Simulation summary

* Ag2AlGaTe4 in Pc: HSE06 formation energy -0.5 eV per atom